Within HSE06 hybrid DFT, the VRh2Pt (100) surface (Ama2) (film 4.3 angstroms in thickness) (remark: doubtful: it includes the strain energy of another functional's geometry) is found to have a γ_surf of 2.20 J/m².